Calculated properties

Hf1 N2 Zr1 (P4/mmm, No. 123) / PET-OMat-S (machine-learned potential) / lowest optical phonon at the zone centre (negative if imaginary): 169.4 cm⁻¹
K2 S1 Sb2 Se3 (P1, No. 1) / GAM / formation energy: -0.66 eV per atom
In1 Pd1 Sb1 (P4/nmm, No. 129) / DFT-PBEsol / formation energy: -0.35 eV per atom
Pd3Al (P4/mbm) / DFT-PBEsol / density of states within about 0.4 eV of the Fermi level: 0.635 states/eV per atom / shear modulus (Hill average): 64.85 GPa / Young's modulus (Hill average): 174.2 GPa / elastic constant C11: 298.8 GPa / elastic constant C12: 104.6 GPa / elastic constant C13: 152.9 GPa